{"formula": "(1 0 0)-oriented antiperovskite GeOSr3 surface", "sg": "Pnma, No. 62", "xc": "r2SCAN+rVV10", "ionization potential [eV]": 1.95}
{"formula": "Ga5HfMn2", "sg": "I4/mmm, No. 139", "xc": "r²SCAN", "atomic volume [Å^3/atom]": 15.3}
{"formula": "PtTe", "sg": "R-3m, No. 166", "xc": "r2SCAN+D4", "formation energy per atom [eV per atom]": -0.38}
{"formula": "Co2MnSn", "sg": "F-43m, No. 216", "case": "double counting: fixed, bands: pbesol, kelvin: 600", "xc": "PBEsol+DMFT at 600 K with a fixed double counting", "magnetic-ion PDOS normalized to the total DOS at the poorer DMFT gap edge (0 when the gap is absent or determined by a wide band) [%]": 0.00, "mean persistent Mn moment (DMFT) [μ_B]": 3.19}